Mo [Im-3m], ordered alloy with Ag substituting for 1 of 16 Mo atoms, Mo<sub>15</sub>Ag (Pm-3m), neutral cell by RPBE -> mean a-axis lattice parameter in terms of the host cell 3.184 angstrom
W [Im-3m], ordered alloy with Mn substituting for 1 of 16 W atoms, W<sub>15</sub>Mn (Pm-3m), neutral cell by RPBE -> mean a-axis lattice parameter in terms of the host cell 3.182 angstrom
Ru [P63/mmc], ordered alloy with As on 1 of 16 Ru sites, neutral Ru15As cell of symmetry P-6m2 by RPBE -> mean a-axis lattice parameter in terms of the host cell 2.741 angstrom, mean cell parameter c, normalised to the host cell 4.320 angstrom